First-principles data

With r2SCAN meta-GGA, we obtain for the CoV(BO3)2 (10-14) surface (#148) (on: anion) a H adsorption energy at an anion site of -1.21 eV.